Computed values

At the r2SCAN ΔSCF on r2SCAN+rVV10 geometries level, a surface O atom (bonded to 2 Zr, and to Zr of the adsorbate; 0.6 Å below the adsorbate-free surface's top heavy atom; one of 2 alike) beside the adsorbed product of the step O-H* + ZrCp(NMe2)3 → O-Zr(C5H5)(NMe2)2* + HNMe2 on hydroxylated monoclinic ZrO2(001), with 7.5 bridging OH per nm² (coverage 0.93 per nm²) (remark: its lab check passed, but had no case like this; the product may have lower forms) shows an O 1s BE (vs. E_vac of the adsorbate-free surface, one-point calibration to experiment) of 534.61 eV, an O 1s core-level shift with respect to the substrate line of -0.42 eV, an initial-state component of the O 1s binding energy shift with respect to the substrate line of -0.43 eV and a final-state (screening) contribution to the O 1s binding energy shift from the substrate line of 0.01 eV.
At the PBEsol ΔSCF on r2SCAN geometries level, an O atom (bonded to 1 Al at 1.78 Å and 2 Hf at 2.03 to 2.15 Å; bonded to the added Al; 1.7 Å into the amorphous HfO2 from the electrode's outer plane) at Al on Ta's site (in the electrode's outer plane) in a stack of TaN(001)/a-HfO2/TaN(001) (+4.8 O/nm²) (remark: atoms' shifts narrowly missed their lab check; one small model of the interface; the stack has a lower, rebuilt form; the oxide's binding energies are probably too high) shows an O 1s BE (vs. E_F, calibrated to one measured line) of 531.13 eV.
At the HSE06 ΔSCF on r2SCAN+rVV10 geometries level, an O atom (bonded to H and C, and to Ga of the surface) of intact adsorbed iPrOH on clean In0.5Ga0.5As(110) (surface concentration Γ = 0.69 nm⁻²) (remark: its lab check passed, but had no case like this; the alloy is an ordered stand-in) shows an O 1s BE (vs. E_vac of the adsorbate-free surface, one-point calibration to experiment) of 538.07 eV.
At the r2SCAN ΔSCF on r2SCAN+rVV10 geometries level, an O atom (in C6O5W; bonded to C, and to Ga of the surface; O-C 1.27 Å, O-surface Ga 2.03 Å) of reacted W(CO)6 (split into C6O5W (on Ga and N) and O (on Ga)) on clean GaN(10-10) (surface concentration Γ = 1.01 nm⁻²) (remark: its lab check passed, but had no case like this; other products may be lower) shows an O 1s BE (vs. E_vac of the adsorbate-free surface, one-point calibration to experiment) of 536.71 eV.
According to r2SCAN ΔSCF on r2SCAN+rVV10 geometries, a surface O atom (bonded to 2 Ti, and to Ti of the adsorbate; 1.1 Å below the adsorbate-free surface's top heavy atom) beside the adsorbed product of the step O-H* + Ti(OMe)4 → O-Ti(OMe)3* + MeOH on (001)-oriented anatase TiO2 after surface hydroxylation (4.7 × 10¹⁴ terminal OH groups/cm²) (surface concentration Γ = 0.78 nm⁻²) (remark: its lab check passed, but had no case like this; the real surface's full reconstruction is left out; the product may have lower forms) has an O 1s BE (vs. E_vac of the adsorbate-free surface, one-point calibration to experiment) of 535.28 eV, an O 1s core-level shift with respect to the substrate line of -0.38 eV, an initial-state component of the O 1s binding energy shift with respect to the substrate line of -0.54 eV and a final-state (screening) contribution to the O 1s binding energy shift from the substrate line of 0.16 eV.
At the r2SCAN ΔSCF on r2SCAN+rVV10 geometries level, a surface O atom (bonded to H and Si, and to Y of the adsorbate; donating an H bond to O; 0.1 Å below the adsorbate-free surface's top heavy atom) beside the adsorbed product of the step O-H* + YCp3 → O-Y(C5H5)2* + CpH on SiO2(101) (α-cristobalite, single SiOH: 4.9 nm⁻²) (surface concentration Γ = 0.61 nm⁻²) (remark: its lab check passed, but had no case like this; the product may have lower forms) shows an O 1s BE (vs. E_vac of the adsorbate-free surface, one-point calibration to experiment) of 539.04 eV, an O 1s core-level shift with respect to the substrate line of 1.07 eV, an initial-state component of the O 1s binding energy shift with respect to the substrate line of 0.99 eV and a final-state (screening) contribution to the O 1s binding energy shift from the substrate line of 0.08 eV.
At the r2SCAN ΔSCF on r2SCAN+rVV10 geometries level, a surface O atom (bonded to H and 2 Al, and to Zr of the adsorbate; donating 2 H bonds to O; level with the adsorbate-free surface's top heavy atom) beside the adsorbed product of the step O-H* + Zr(NEtMe)4 → O-Zr(NEtMe)3* + HNEtMe on hydroxylated α-Al2O3(0001) (15.3 bridging OH/nm²) (surface concentration Γ = 0.73 nm⁻²) (remark: its lab check passed, but had no case like this; the product may have lower forms) shows an O 1s BE (vs. E_vac of the adsorbate-free surface, one-point calibration to experiment) of 535.58 eV, an O 1s core-level shift with respect to the substrate line of 1.34 eV, an initial-state component of the O 1s binding energy shift with respect to the substrate line of 0.93 eV and a final-state (screening) contribution to the O 1s binding energy shift from the substrate line of 0.41 eV.
According to HSE06 ΔSCF on r2SCAN+rVV10 geometries, an O atom (in C2H7O3Sn; bonded to H and Sn) of the adsorbed product of the step O-Sn(OMe)3* + H2O → O-Sn(OH)(OMe)2* + MeOH (earlier: Sn(OMe)4 monomer binds at O-H and loses OMe as MeOH) on hydroxylated wurtzite ZnO(0001) surface with 5.6 OH per nm² in bridge sites (surface concentration Γ = 0.92 nm⁻²) (remark: its lab check passed, but had no case like this; the slab has an unscreened polarization field; the slab's own field lowers the top's lines by roughly 0.2 eV against the substrate's; the product may have lower forms) has an O 1s BE (vs. E_vac of the adsorbate-free surface, one-point calibration to experiment) of 534.98 eV and an O 1s core-level shift with respect to the substrate line of 1.87 eV.
According to PBEsol ΔSCF on r2SCAN+rVV10 geometries, an O atom (in C5CrO5; bonded to C; 2.4 Å above the adsorbate-free surface's top heavy atom; one of 4 alike) of the adsorbed product of the step Cr(CO)6 → Cr(CO)5* + CO on β-Si3N4(0001) termination carrying 6.0 NH2 + 6.0 NH per nm² (surface concentration Γ = 0.67 nm⁻²) (remark: its lab check passed, but had no case like this; the product may have lower forms; less sure, as electrons probably drifted into a level that the hole pulls down) has an O 1s BE (vs. E_vac of the adsorbate-free surface, one-point calibration to experiment) of 537.25 eV.
According to r2SCAN ΔSCF on r2SCAN+rVV10 geometries, an O atom (bonded to C; one of 3 alike) of intact adsorbed Cr(CO)6 on clean Mo(110) (surface concentration Γ = 0.89 nm⁻²) (remark: its lab check passed, but had no case like this; a charge-transfer final state, so the main line may lie higher) has an O 1s core-level binding energy relative to E_F (calibrated against one experimental peak) of 532.77 eV.
At the PBEsol ΔSCF on r2SCAN+rVV10 geometries level, a surface O atom (bonded to 4 La; 0.7 Å below the adsorbate-free surface's top heavy atom) beside intact adsorbed acetylacetone (enol) on pristine (0001) facet of hexagonal-phase La2O3 (surface concentration Γ = 0.83 nm⁻²) (remark: its lab check passed, but had no case like this; at best metastable, as a reacted form is lower; a little less sure, as it converged slowly) shows an O 1s BE (vs. E_vac of the adsorbate-free surface, one-point calibration to experiment) of 533.32 eV.
At the r2SCAN ΔSCF level, an O atom (bonded to 1 Al at 1.84 Å and 2 Hf at 2.07 to 2.19 Å; bonded to the added Al; 2.2 Å into the monoclinic HfO2(010) from the electrode's outer plane) at Al on Ti's site (0.4 Å outside the electrode's outer plane) in a stack of TiN(001)/HfO2(010)/TiN(001) heterostructure with HfO2 in the monoclinic phase (remark: atoms' shifts narrowly missed their lab check; one small model of the interface; the stack has a lower, rebuilt form; the oxide's binding energies are probably too high) shows an O 1s BE (vs. E_F, calibrated to one measured line) of 530.72 eV.
At the r2SCAN ΔSCF on r2SCAN+rVV10 geometries level, a surface O atom (bonded to H, and to Si of the adsorbate; donating an H bond to O; 0.1 Å below the adsorbate-free surface's top heavy atom; one of 2 alike) beside reacted SiH2I2 (split into H3IO2Si (with H2O2 from the slab, with no bond to the surface), H (on Ge) and I (on Ge)) on Ge(100)-(2×1) slab with one OH at the same end of every dimer in a row and one H at the opposite end (surface concentration Γ = 0.78 nm⁻²) (remark: its lab check passed, but had no case like this; other products may be lower) shows an O 1s BE (vs. E_vac of the adsorbate-free surface, one-point calibration to experiment) of 536.62 eV.
According to r2SCAN ΔSCF on r2SCAN+rVV10 geometries, a surface O atom (bonded to 3 Hf, and to Mo of the adsorbate; 1.3 Å below the adsorbate-free surface's top heavy atom) beside intact adsorbed MoO2Cl2 on hydroxylated m-HfO2(-111) with 2.3 terminal OH, 2.3 bridging OH and 2.3 H2O per nm² (surface concentration Γ = 0.76 nm⁻²) (remark: its lab check passed, but had no case like this; a bond of the surface opens) has an O 1s BE (vs. E_vac of the adsorbate-free surface, one-point calibration to experiment) of 535.57 eV, an O 1s core-level shift with respect to the substrate line of 0.83 eV, an initial-state component of the O 1s binding energy shift with respect to the substrate line of 0.98 eV and a final-state (screening) contribution to the O 1s binding energy shift from the substrate line of -0.15 eV.
According to PBEsol ΔSCF on r2SCAN+rVV10 geometries, an O atom (in CO2; bonded to C, and to Si of the surface) of reacted CO2 (inserted into a surface Si-Si bond) on Si(100)-(2×1) slab with one NH2 at the same end of every dimer in a row and one H at the opposite end (surface concentration Γ = 0.85 nm⁻²) (remark: other products may be lower) has an O 1s BE (vs. E_vac of the adsorbate-free surface, one-point calibration to experiment) of 536.28 eV.
At the PBEsol ΔSCF on r2SCAN+rVV10 geometries level, a surface O atom (bonded to 4 Mg, and to N of the adsorbate; 0.6 Å above the adsorbate-free surface's top heavy atom) beside reacted NF3 (split into FN (on Mg and O) and 2 × F (on Mg)) on clean MgO(100) (surface concentration Γ = 0.71 nm⁻²) (remark: its lab check passed, but had no case like this; other products may be lower; less sure, as electrons probably drifted into a level that the hole pulls down) shows an O 1s BE (vs. E_vac of the adsorbate-free surface, one-point calibration to experiment) of 538.95 eV and an O 1s core-level shift with respect to the substrate line of 4.91 eV.
According to RPBE ΔSCF on r2SCAN+rVV10 geometries, an O atom (bonded to C, and to Ta of the surface) of intact adsorbed CF3COOH on distorted cubic TaN(100) without adsorbates (surface concentration Γ = 0.65 nm⁻²) (remark: its lab check passed, but had no case like this; the thin slab distorts; the surface is metastable, as it has a lower form; the slab is probably too thin, so it may be 0.4 eV off) has an O 1s core-level binding energy relative to E_F (calibrated against one experimental peak) of 531.14 eV.
At the PBEsol ΔSCF on r2SCAN+rVV10 geometries level, an O atom (bonded to C, and to Ti of the surface; accepting an H bond from O) of intact adsorbed hexafluoroacetylacetone (enol) on (111)-oriented TiN with one NH on every N site of the next growth layer (surface concentration Γ = 1.08 nm⁻²) (remark: its lab check passed, but had no case like this; an idealized termination; a bond of the surface opens) shows an O 1s core-level binding energy relative to E_F (calibrated against one experimental peak) of 531.68 eV.
According to PBEsol ΔSCF on r2SCAN+rVV10 geometries, an O atom (bonded to O, and to 2 Ga of the surface) of intact adsorbed O3 on clean GaAs(110) (surface concentration Γ = 0.74 nm⁻²) (remark: its lab check passed, but had no case like this; at best metastable, as a reacted form is lower; a bond of the surface opens; less sure, as electrons probably drifted into a level that the hole pulls down) has an O 1s BE (vs. E_vac of the adsorbate-free surface, one-point calibration to experiment) of 536.65 eV.
According to LAK ΔSCF on r2SCAN geometries, an O atom (bonded to 1 Si at 1.71 Å and 2 Al at 2.00 Å; bonded to the added Si; 3.8 Å into the amorphous Al2O3 from the electrode's outer plane) at Si on Al's site (2.2 Å into the amorphous Al2O3 from the electrode's outer plane) in a stack of TiN(001)/a-Al2O3/TiN(001) (+5.2 O/nm²) (remark: atoms' shifts narrowly missed their lab check; one small model of the interface; the stack has a lower, rebuilt form; the oxide's binding energies are probably too high) has an O 1s BE (vs. E_F, calibrated to one measured line) of 530.75 eV.
At the LAK ΔSCF on r2SCAN geometries level, an O atom (bonded to 1 B at 1.39 Å, 1 Si at 1.64 Å and 1 Mo at 2.38 Å; bonded to the added B; 2.3 Å into the amorphous SiO2 from the electrode's outer plane) at interstitial B (1.7 Å into the amorphous SiO2 from the electrode's outer plane) in a stack of metal-insulator-metal stack (amorphous SiO2, Mo(110) electrodes, O excess of 1.8 atoms/nm²) (remark: atoms' shifts narrowly missed their lab check; one small model of the interface; the stack has a lower, rebuilt form; includes a wider rearrangement of the stack; the oxide's binding energies are probably too high) shows an O 1s BE (vs. E_F, calibrated to one measured line) of 532.48 eV.
According to HSE06 ΔSCF on r2SCAN+rVV10 geometries, a surface O atom (bonded to H and Ta, and to Ta of the adsorbate; level with the adsorbate-free surface's top heavy atom) beside the adsorbed product of the step O-Ta(NMe2)4* + H2O → O-Ta(NMe2)3(OH)* + HNMe2 (earlier: Ta(NMe2)5 binds at O-H and loses NMe2 as HNMe2) on amorphous Ta2O5 with 4.7 OH per nm² (coverage 0.79 per nm²) (remark: its lab check passed, but had no case like this; one small patch, and a learned potential made the glass; the surface is metastable, as it has a lower form; the product may have lower forms) has an O 1s BE (vs. E_vac of the adsorbate-free surface, one-point calibration to experiment) of 536.93 eV and an O 1s core-level shift with respect to the substrate line of 1.62 eV.
At the HSE06 ΔSCF on r2SCAN+rVV10 geometries level, a surface O atom (bonded to 2 Ga, and to Si of the adsorbate; 0.2 Å below the adsorbate-free surface's top heavy atom; one of 2 alike) beside reacted SiH3(NiPr2) (split into C6H16NSi (on Ga and O) and H (on Ga)) on bare β-Ga2O3(010) (coverage 0.73 per nm²) (remark: its lab check passed, but had no case like this; the surface is metastable, as it has a lower form; other products may be lower) shows an O 1s BE (vs. E_vac of the adsorbate-free surface, one-point calibration to experiment) of 537.44 eV and an O 1s core-level shift with respect to the substrate line of 1.15 eV.
According to PBEsol ΔSCF on r2SCAN+rVV10 geometries, a surface O atom (bonded to 3 In, and to Zr of the adsorbate; 0.2 Å below the adsorbate-free surface's top heavy atom; one of 3 alike) beside reacted ZrCl4 (split into Cl3Zr (on In and O) and Cl (on In)) on bare (111) surface of cubic bixbyite In2O3 (surface concentration Γ = 0.56 nm⁻²) (remark: its lab check passed, but had no case like this; other products may be lower) has an O 1s BE (vs. E_vac of the adsorbate-free surface, one-point calibration to experiment) of 535.46 eV and an O 1s core-level shift with respect to the substrate line of 0.35 eV.
At the PBEsol ΔSCF on r2SCAN+rVV10 geometries level, an O atom (bonded to H and S) of intact adsorbed MeSO3H on bare Co(0001) (coverage 1.19 per nm²) (remark: its lab check passed, but had no case like this; at best metastable, as a reacted form is lower) shows an O 1s core-level binding energy relative to E_F (calibrated against one experimental peak) of 533.06 eV.
At the PBEsol ΔSCF on r2SCAN geometries level, an O atom (bonded to 3 Hf at 2.11 to 2.25 Å and 1 Ta at 2.23 Å; 3.8 Å from the defect's centre; 2.2 Å into the monoclinic HfO2(001) from the electrode's outer plane) at an O vacancy (2.1 Å into the monoclinic HfO2(001) from the electrode's outer plane) in a stack of TaC(001)/monoclinic HfO2(001)/TaC(001) (remark: atoms' shifts narrowly missed their lab check; one small model of the interface; the stack has a lower, rebuilt form; atoms move off their sites; the oxide's binding energies are probably too high) shows an O 1s BE (vs. E_F, calibrated to one measured line) of 531.35 eV.
At the HSE06 ΔSCF on r2SCAN+rVV10 geometries level, a surface O atom (bonded to H, and to Zr of the adsorbate; accepting an H bond from O, donating an H bond to O; 1.5 Å below the adsorbate-free surface's top heavy atom) beside the adsorbed product of the step O-H* + O-Zr(NMe2)3* → (O)2Zr(NMe2)2* + HNMe2 (earlier: Zr(NMe2)4 binds at O-H and loses NMe2 as HNMe2) on amorphous InGaZnO4 bearing 6.9 OH groups per square nanometer (surface concentration Γ = 0.86 nm⁻²) (remark: its lab check passed, but had no case like this; one small patch, and a learned potential made the glass; the surface is metastable, as it has a lower form; the product may have lower forms) shows an O 1s BE (vs. E_vac of the adsorbate-free surface, one-point calibration to experiment) of 535.15 eV and an O 1s core-level shift with respect to the substrate line of 0.61 eV.